Simulation summary

Within HSE06 on r2SCAN geometries, an O atom (bonded to 1 In and 2 Ga; 2.60 Å from the defect) at an O vacancy holding one H (charge -1; as H on metal; the missing O was bonded to 1 In and 2 Ga; nearest metals In at 1.6 Å, Ga at 1.7 Å, Ga at 2.0 Å, Zn at 3.4 Å and In at 3.8 Å) in amorphous 1:2:1 indium-gallium-zinc oxide (remark: such values missed their lab check; a learned potential made the glass; metals trap two of the electrons, and in HSE06 such forms are almost never as stable as charge +1) is found to have a ¹⁷O QCC (C_Q) of 4.75 MHz. Within r2SCAN+rVV10, AlEt3 adsorbed on α-cristobalite SiO2(101) with 4.9 single silanols per nm² (molecular adsorbate, areal density 0.61 nm⁻²) is found to have a surface deformation energy of 0.20 eV, an energy cost of distorting the adsorbate from its free geometry to its adsorbed geometry of 0.23 eV, an interaction energy (E_int) of the distorted fragments, adsorbate and surface of -1.77 eV and a nonlocal dispersion contribution to the adsorption energy of -0.43 eV. Within r2SCAN+rVV10, an isolated GaN(110) slab of 16 cation planes built from the B1 (Fm-3m) phase (unpassivated) (remark: not checked against measurements) is found to have a layer-averaged cation Bader charge (cation layer 7 from the surface, mean of top and bottom) of 1.73 e and a layer-averaged cation Bader charge (cation layer 8 from the surface, mean of top and bottom) of 1.74 e. Within ωB97M-V//ωB97X-D3(BJ), gaseous Si(O)MeCl (name: chloro(methyl)oxosilicon) is found to have an energy of the optimised cation relative to the vertically ionised molecule of -0.52 eV. thermal ALD of Mo on Mo(110) from Mo((CH3)3CN)2(N(CH3)2)2, then Zn(C2H5)2 (doses: 10 Pa for 2 s then 100 Pa for 10 s, with 5 s purges) was studied in a mean-field microkinetic model on optB88-vdW//rev-vdW-DF2 (worse than guessing on published processes) (remark: this model missed its lab check; the model has no sink for the precursor's carbon, so any that stays limits growth; no growth of Mo, with solid C favoured; that may be false, as this functional puts deposition too far uphill; the outcome rests on a by-product's vapour pressure, which is very unsure), where its net growth per cycle of molybdenum at a deposition temperature of 100 °C equals 0.00 atoms/nm². Within r2SCAN on HSE06 geometries, a substitutional Ge atom next to C in an interstitial position in diamond cubic elemental silicon (charge +1, spin 1/2, about Cs symmetry, nucleus: C with 3 Si at 1.77 to 1.85 Å, part of the defect and with the most spin) (remark: sensitive to the k-mesh; rough, as it's sensitive to the k-mesh; in a test radical the isotropic part was over 25% off the all-electron value) is found to have an isotropic HFCC for ¹³C of 99.0 MHz and a ¹³C anisotropic hyperfine parameter b (A∥ = a + 2b) of 49.1 MHz. The etch step *Mg + *OH + HBr(g) → *Mg-Br + H2O(g) (HBr turning OH into H2O; once the site has reacted with 1 HBr) on pristine MgO(100) (periodic slab with a lateral area of 1.41 nm²) was studied in r2SCAN+rVV10, where its pre-reaction highest occupied energy level of the slab with respect to vacuum equals -6.17 eV, its position of the slab's lowest empty level prior to reaction, with the vacuum level set to zero equals -2.29 eV and its transition-state shift in the cell's outward dipole moment, referenced to the surface before the step equals -0.40 e Å. Within DFT-r2SCAN, TaN (P-6m2) (WC-type structure, in shear on (10-10) along [-12-10], other stresses relaxed) is found to have a smallest tantalum–nitrogen separation at maximum stress between atoms that were neighbours at zero strain of 2.13 angstrom and a length of the longest original Ta–N bond at the stress maximum of 2.35 angstrom. Within r2SCAN on r2SCAN+rVV10 geometries, a C atom (bonded to 2 F and C, and to Ru of the surface; C-F 1.35 to 1.36 Å, C-C 1.44 Å, C-surface Ru 2.07 Å) of intact adsorbed hexafluorobutadiene on clean Ru(0001) surface (coverage 0.99 × 10¹⁴ cm⁻²) is found to have a ground-state QTAIM charge of C of 1.09 e, a QTAIM charge of C in the presence of the core hole, including the hole's charge of 0.18 e and an adsorbate Bader electron gain in the core-hole state (overstates charge transfer) of 0.89. the pre-abstraction complex for ScCl₃ + SiCl₃ → ScCl₂ + SiCl₄ (gas phase) (total electron spin 1/2) was studied in PBE0-D3(BJ)//ωB97X-D3(BJ) (remark: not checked against measurements), where its enthalpy relative to the separated reactants at 298 K equals -67.8 kJ mol⁻¹. An ordered monolayer of the sulfonic acid C18H38O3S (R-SO3H → RSO3* + H*, R = octadecyl, H* on a surface anion) on bare (0001) surface of α-Al₂O₃ was studied in optB88-vdW on rev-vdW-DF2 geometries (remark: this kind of calculation missed its lab check), where its most favourable monolayer density in terms of energy per molecule (of 2.56, 3.41 and 5.11) equals 3.41 molecules/nm². Within LAK, YPdSn (Pnma) (relaxed using the r2SCAN functional, b the shortest axis and c the longest) is found to have a ballistic conductance per unit area across the (001) plane of 0.321 ×10¹⁵ S/m², a ballistic conductance per unit area across the (100) plane of 0.387 ×10¹⁵ S/m², a ballistic conductance per unit area across the (010) plane of 0.476 ×10¹⁵ S/m², a ballistic conductance per unit area across the (110) plane of 0.447 ×10¹⁵ S/m², a ballistic conductance per unit area across the (101) plane of 0.368 ×10¹⁵ S/m² and a ballistic conductance per unit area across the (011) plane of 0.447 ×10¹⁵ S/m². oxygen vacancy near the Si₂N₂O/Si(001) interface (2.8 Å inside amorphous Si₂N₂O from interface 2, site with 2 bonds to Si, EF set at EV of Si, exchange with O₂ molecules) was studied in HISS (remark: one site in one model; not checked against measurements), where its formation energy, charge state +2 equals 5.18 eV, its formation energy, charge state +1 equals 5.91 eV and its formation energy, charge state 0 equals 6.14 eV. a two-atom system of uncharged He and Te in free space (zero of energy at infinitely separated atoms, lowest electronic state obtained) was studied in scalar-relativistic LDA (remark: not checked against measurements), where its pair interaction energy at an interatomic distance of 0.35 Å equals 622.6 eV, its pair interaction energy at an interatomic distance of 0.4 Å equals 443.3 eV, its pair interaction energy at an interatomic distance of 0.45 Å equals 325.6 eV, its pair interaction energy at an interatomic distance of 0.5 Å equals 245.8 eV, its pair interaction energy at an interatomic distance of 0.6 Å equals 147.6 eV and its pair interaction energy at an interatomic distance of 0.7 Å equals 91.05 eV. A Cl atom (in Cl3H2NTa; bonded to Ta; one of 3 alike) of the adsorbed product of the step N-TaCl4* + NH3 → N-TaCl3(NH2)* + HCl (earlier: TaCl5 binds at N-H and loses Cl as HCl) on β-Si3N4(0001) with 6.0 NH2 and 6.0 NH per nm² (coverage 0.67 per nm²) was studied in PBEsol ΔSCF on r2SCAN+rVV10 geometries (remark: not checked against measurements; the product may have lower forms), where its Cl 2p3/2 CLS w.r.t. site-averaged Ta-bound Cl in TaCl₅(g) equals -3.46 eV. a free-standing Hf₀.₅Zr₀.₅O₂ slab (parent phase: antipolar orthorhombic Pbca, orientation: (100), cation layers: 6) (10.0 x 5.2 x 5.1 Å reference cell for hkl, interleaved Hf and Zr planes, top and bottom surfaces each with 2 H₂O adsorbed per 27 Å² cell) was studied in PBEsol on r2SCAN+rVV10 geometries (remark: not checked against measurements; sensitive to the arrangement of H), where its absolute value of the vacuum-level discontinuity across the film equals 0.00 eV.